Simulation summary

## monoclinic ReCu$_2$Br$_6$ (#14)
r²SCAN+rVV10 results
ρ$_{calc}$: 5.92 g/cc
E$_{hull}$ (compound itself excluded from the hull): 56 meV atom⁻¹
atomization energy per atom: 3.16 eV/atom

## rhombohedral nickel chromate (#148)
r²SCAN+U+rVV10 results
ρ$_{calc}$: 3.99 g/cc
E$_{hull}$ (compound itself excluded from the hull): 85 meV atom⁻¹

## Ba11As4Se5 (Cc)
DFT (r2SCAN) results
ρ$_{calc}$: 5.02 g/cc
atomization energy per atom: 4.15 eV/atom

## La (I-43m)
r²SCAN+rVV10 results
ρ$_{calc}$: 6.54 g/cc
E$_{hull}$ (compound itself excluded from the hull): 102 meV atom⁻¹
atomization energy per atom: 4.13 eV/atom
electronic DOS g(E$_F$): 1.58 per eV per atom
expt.: La (P63/mmc): cohesive energy 431 kJ/mol (atomisation enthalpy); La (hcp, P63/mmc): density 6.17 g/cm³

## tetragonal CoFe$_8$BaSi$_4$ (#140)
DFT (r2SCAN) results
ρ$_{calc}$: 6.35 g/cc
E$_{hull}$ (compound itself excluded from the hull): 120 meV atom⁻¹
atomization energy per atom: 4.66 eV/atom
electronic DOS g(E$_F$): 0.76 per eV per atom

## hexagonal Ni$_6$Ge$_2$B (#189)
DFT (r2SCAN) results
ρ$_{calc}$: 8.82 g/cc
E$_{hull}$ (compound itself excluded from the hull): -5 meV atom⁻¹
atomization energy per atom: 4.91 eV/atom
electronic DOS g(E$_F$): 0.48 per eV per atom

## trigonal CdPb$_2$CaTe$_2$O$_{12}$ (#147)
r²SCAN+rVV10 results
ρ$_{calc}$: 6.93 g/cc
E$_{hull}$ (compound itself excluded from the hull): 8 meV atom⁻¹
atomization energy per atom: 4.15 eV/atom

## β-sulfur trioxide
DFT (r2SCAN) results
ρ$_{calc}$: 2.39 g/cc
E$_{hull}$ (compound itself excluded from the hull): -186 meV atom⁻¹
atomization energy per atom: 3.99 eV/atom
expt.: density 2.42 g/cm³ (asbestos-like form); SO3 (phase not stated): cohesive energy 1480.8 kJ/mol (298 K)

## orthorhombic chromium arsenate (#63)
DFT (r2SCAN) results
ρ$_{calc}$: 4.77 g/cc
E$_{hull}$ (compound itself excluded from the hull): 21 meV atom⁻¹
atomization energy per atom: 4.72 eV/atom

## cubic Bi$_4$HfBa$_4$ (#218)
r²SCAN+rVV10 results
ρ$_{calc}$: 6.70 g/cc
E$_{hull}$ (compound itself excluded from the hull): 1 meV atom⁻¹
atomization energy per atom: 3.87 eV/atom

## monoclinic MoK$_3$O$_5$ (#14)
r²SCAN+U results
ρ$_{calc}$: 2.87 g/cc
E$_{hull}$ (compound itself excluded from the hull): 91 meV atom⁻¹

## monoclinic Sn$_2$LiNa$_3$O$_6$ (#12)
DFT (r2SCAN) results
ρ$_{calc}$: 4.94 g/cc
E$_{hull}$ (compound itself excluded from the hull): -8 meV atom⁻¹
atomization energy per atom: 4.33 eV/atom

## monoclinic AlGa$_3$Nd$_4$Sr$_4$O$_{16}$ (#5)
DFT (r2SCAN) results
ρ$_{calc}$: 6.50 g/cc
E$_{hull}$ (compound itself excluded from the hull): 12 meV atom⁻¹

## trigonal Bi$_7$Lu$_4$PbTe$_{18}$ (#164)
r²SCAN+rVV10 results
ρ$_{calc}$: 7.55 g/cc
E$_{hull}$ (compound itself excluded from the hull): 36 meV atom⁻¹
atomization energy per atom: 3.48 eV/atom
electronic DOS g(E$_F$): 0.21 per eV per atom

## monoclinic Cd$_3$SrGeS$_6$ (#9)
DFT (r2SCAN) results
ρ$_{calc}$: 4.05 g/cc
E$_{hull}$ (compound itself excluded from the hull): 37 meV atom⁻¹
atomization energy per atom: 3.42 eV/atom

## trigonal LaC$_9$ (#164)
r²SCAN+D4 results
ρ$_{calc}$: 3.93 g/cc
E$_{hull}$ (compound itself excluded from the hull): 27 meV atom⁻¹
electronic DOS g(E$_F$): 0.23 per eV per atom

## orthorhombic PtPd$_2$As (#62)
DFT (r2SCAN) results
ρ$_{calc}$: 12.70 g/cc
E$_{hull}$ (compound itself excluded from the hull): 65 meV atom⁻¹
atomization energy per atom: 4.45 eV/atom
electronic DOS g(E$_F$): 0.47 per eV per atom

## LiAlSn2F12 (P-1)
DFT (r2SCAN) results
ρ$_{calc}$: 4.19 g/cc
E$_{hull}$ (compound itself excluded from the hull): 2 meV atom⁻¹
atomization energy per atom: 4.43 eV/atom

## trigonal IrGa$_6$In$_7$Ag$_{14}$O$_{28}$ (#147)
r²SCANh results
ρ$_{calc}$: 7.51 g/cc
E$_{hull}$ (compound itself excluded from the hull): 50 meV atom⁻¹

## B2TeF6 (P21)
r²SCAN+rVV10 results
ρ$_{calc}$: 2.85 g/cc
atomization energy per atom: 4.91 eV/atom

## rhombohedral ZrHf$_3$C$_3$N (#160)
DFT (r2SCAN) results
ρ$_{calc}$: 11.31 g/cc
E$_{hull}$ (compound itself excluded from the hull): 7 meV atom⁻¹
atomization energy per atom: 7.88 eV/atom
electronic DOS g(E$_F$): 0.14 per eV per atom

## tetragonal ZrScCuBa$_3$O$_7$ (#129)
DFT (r2SCAN) results
ρ$_{calc}$: 5.68 g/cc
E$_{hull}$ (compound itself excluded from the hull): 1 meV atom⁻¹
atomization energy per atom: 6.15 eV/atom

## W3Si4As2 (I4/mmm)
r²SCAN+rVV10 results
ρ$_{calc}$: 9.83 g/cc
E$_{hull}$ (compound itself excluded from the hull): 138 meV atom⁻¹
atomization energy per atom: 5.74 eV/atom
electronic DOS g(E$_F$): 0.78 per eV per atom

## trigonal Ga$_2$Au$_{13}$ (#157)
DFT (r2SCAN) results
ρ$_{calc}$: 17.24 g/cc
atomization energy per atom: 3.37 eV/atom
electronic DOS g(E$_F$): 0.29 per eV per atom

## TaMoGeB2 (Pmmn)
DFT (r2SCAN) results
ρ$_{calc}$: 10.65 g/cc
E$_{hull}$ (compound itself excluded from the hull): 168 meV atom⁻¹
atomization energy per atom: 6.37 eV/atom
electronic DOS g(E$_F$): 0.30 per eV per atom

## tetragonal Al$_7$Ga$_8$ZnCu$_{15}$PbTe$_{32}$ (#81)
HSEsol results
ρ$_{calc}$: 5.76 g/cc
E$_{hull}$ (compound itself excluded from the hull): 29 meV atom⁻¹

## tetragonal BiTaTi$_2$ (#129)
r²SCAN+rVV10 results
ρ$_{calc}$: 9.70 g/cc
atomization energy per atom: 5.22 eV/atom
electronic DOS g(E$_F$): 0.951 per eV per atom

## trigonal TiSi$_2$N$_4$ (#164)
DFT (r2SCAN) results
ρ$_{calc}$: 3.64 g/cc
E$_{hull}$ (compound itself excluded from the hull): 101 meV atom⁻¹
atomization energy per atom: 6.05 eV/atom

## cubic aluminum nitride (#225)
DFT (r2SCAN) results
ρ$_{calc}$: 4.14 g/cc
atomization energy per atom: 5.65 eV/atom
expt.: AlN (P63mc): density 3.3 g/cm³ (ceramic, 99% purity), cohesive energy 1113 kJ/mol (heats of formation)

## Zr6GeSi (P-4)
DFT (r2SCAN) results
ρ$_{calc}$: 6.44 g/cc
E$_{hull}$ (compound itself excluded from the hull): 15 meV atom⁻¹
atomization energy per atom: 5.93 eV/atom
electronic DOS g(E$_F$): 1.01 per eV per atom

## Hf2TiAu2B4 (Immm)
DFT (r2SCAN) results
ρ$_{calc}$: 12.73 g/cc
E$_{hull}$ (compound itself excluded from the hull): 97 meV atom⁻¹
atomization energy per atom: 6.28 eV/atom
electronic DOS g(E$_F$): 0.13 per eV per atom

## orthorhombic CeBa$_2$O$_4$ (#55)
DFT (r2SCAN) results
ρ$_{calc}$: 6.12 g/cc
E$_{hull}$ (compound itself excluded from the hull): -11 meV atom⁻¹
atomization energy per atom: 6.02 eV/atom